First-principles data

* Ba2PtO4 (space group Cmmm): SevenNet-l3i5 (machine-learned potential) lowest zone-center optical phonon frequency (negative if imaginary) 66.79 cm⁻¹